Calculated properties

LAK on r2SCAN geometries run on glassy Ga2O3, Ga atom (bonded to 4 O; 3.31 Å from the defect) at an O vacancy with one H 3.0 Å away (charge -1; as H on metal; the missing O was bonded to 3 Ga; the metals nearest to the vacant site are Ga at 1.0 Å, Ga at 1.8 Å, Ga at 2.5 Å, Ga at 3.0 Å and Ga at 3.2 Å) (remark: such values missed their lab check; a learned potential made the glass; metals trap two of the electrons; includes a lasting rearrangement of the glass) finished: ⁷¹Ga NMR quadrupolar coupling parameter C_Q = 11.6 MHz
rev-vdW-DF2 run on Si2H6 adsorbed on Mo(321) with an I precoverage of 6.3 nm⁻², periodic surface cell of 1.11 square nanometres (remark: the layer rearranges into a higher form than its reference, and a lower one may exist; an adsorbate has partly split; an adsorbed state may be short-lived; it may split as it lands) finished: net Bader charge of the adsorbate = -0.88 e, adsorbate-induced work function change = -0.02 eV, wavenumber of the stiffest harmonic adsorbate mode = 2092 cm-1
HSE06 hybrid DFT run on low quartz (silica), aluminum on the silicon site neighboring gallium on the silicon site, lowest-energy configuration for each charge state (remark: the pair may not be bound; not checked against measurements) finished: lowest principal value of the force dipole tensor at defect charge q = -2, Fermi level at the top of the valence band (positive when it dilates the crystal) = 0.9 eV, intermediate principal value of the elastic dipole tensor (positive = expansive) for charge state -2, Fermi level at the VBM = 2.6 eV, largest eigenvalue of the defect force-dipole tensor at charge -2, with the Fermi level at the valence band edge (positive when the defect expands the lattice) = 5.8 eV
G0W0@r2SCAN + r2SCAN relaxation energies run on ordered Hf0.5Zr0.5O2 (P2_1), palladium in an interstitial position, ordered phase of the alloy (remark: a lower state may be missing; less sure for a partly filled d or f shell; a charge may not be stable; the host's gap may be too narrow; not converged with the cell's size; not checked against measurements) finished: ε(3+/2+) − E_v = 1.11 eV, ε(2-/3-) − E_v = 5.22 eV, ε(3-/4-) − E_v = 5.30 eV
PBE0-D3(BJ)//ωB97X-D3(BJ) run on gas-phase ion-pair formation e⁻ + Hf(NiPr2)(OMe)3 → Hf(OMe)3⁻ + NiPr2⁺ (rearranged) + e⁻ (remark: not checked against measurements) finished: thermodynamic threshold energy at 0 K = 8.17 eV
ωB97M-V//r2SCAN+rVV10 run on β-ZrF4(100), reaction Zr* + 4 F* + Hacnac(g) → Zr vacancy + ZrF3(acnac)(g) + HF(g) (acnac = 4-iminopent-2-en-2-olate) at a top Zr atom (originally bonded to 6 F), 1.54 nm² cell (remark: r2SCAN+rVV10 missed its lab check on which materials etch) finished: overall reaction energy per atom removed = 3.29 eV
optB88-vdW//rev-vdW-DF2 run on CH2 adsorbed on Ir(111) precovered with 2.9 PF3 per nm², 1.03 nm² cell (remark: the same calculation in rev-vdW-DF2 missed its lab check on clean surfaces; an adsorbed state may be short-lived) finished: energy of formation from CH4(g) and H2(g) = 0.64 eV, adsorption energy relative to that on the clean surface (positive = destabilized) = -0.05 eV
r2SCAN+rVV10 on rescaled rev-vdW-DF2 geometries run on inward diffusion of N at the Al-terminated NiAl(100) surface, the most weakly bound atom of an adsorbed layer of 10.6 N atoms/nm² (7 per cell), with the others left on the surface, from its most stable site up to 2.15 Å deep to that 2.15 to 4.3 Å deep (remark: not checked against measurements; metastable, as a structure with another adatom moved lies lower; not the effective barrier, as the route passes a lower minimum that would trap the atom) finished: saddle-point energy relative to the initial site, ZPE not included = 3.66 eV
HSE06 hybrid DFT run on vacant Si site near the boundary between Si3N4 and a Si(001) substrate, 3.8 Å into Si from interface 1, 4-fold Si-coordinated site (remark: one site in one model; the defect moves or rebonds away from this site; the carrier is trapped on other atoms nearby) finished: total spin magnetization in charge state 0 = 2 μB, shortest Si–Si internuclear distance across the vacancy with defect charge q = 0 = 2.35 Å, maximum Hirshfeld spin moment on a single atom (Si), charge state 0 = 0.57 μB
r2SCAN+rVV10 run on one Ge atom adsorbed on bare NiSi(010) (Pnma, b < a and b < c) (remark: not checked against measurements; probably depends on the cell's size; the thin slab distorts; the surface is metastable, as it has a lower form) finished: E_ad, free-atom reference (negative for exothermic adsorption) = -4.808 eV
PBE0-D4//rev-vdW-DF2 run on gaseous Sn3(Me)6S3 in the saturated vapor over solid Sn3(Me)6S3, crystal type: molecular, space group: P43212, formula units per primitive cell: 4 (remark: the same calculation in rev-vdW-DF2 missed its lab check on differences between like compounds; melting and decomposition are ignored; this method overstates metal-organics' vapor pressures, on average over tenfold) finished: mole fraction at the temperature giving a vapor pressure of 1 Torr = 1
optB88-vdW//rev-vdW-DF2 run on reaction Co(tmeda)Cl2* → Co(CH3N(CH3)CH2CHN(CH3)CH3)Cl2* + H* on Si-terminated CoSi2(111) precovered with 6.1 Co per nm², 1.49 nm² cell, tmeda: tetramethylethylenediamine (remark: the same calculation in rev-vdW-DF2 missed its lab check on clean surfaces' barriers; the barrier may be too high, as the path starts above the reactants' lowest state) finished: transition-state energy relative to the gas-phase reactant = -1.28 eV